DFT results

r²SCAN gives wurtzite AlN co-doped with Zn (16.7% of cation sites) and Zr (16.7% of cation sites) ((0001) thin film under +3% biaxial strain, one quasirandom Al$_{32}$Zn$_{8}$Zr$_{8}$N$_{48}$ supercell) (remark: the same calculation in r2SCAN+rVV10 missed its lab check) an optical permittivity perpendicular to c of 5.27 and an optical permittivity along c of 5.46.